First-principles data

Calculations on 1T-titanium(IV) selenide with r²SCAN+rVV10 yield a volume expansion upon Mg insertion of 17.4 %, an average Mg intercalation voltage of 0.65 V, an average binding energy E$_{b}$ of Mg inserted into the lattice voids of 1.31 eV and an E$_{hull}$ of the Mg-filled phase (that phase excluded from the hull) of 92 meV per atom.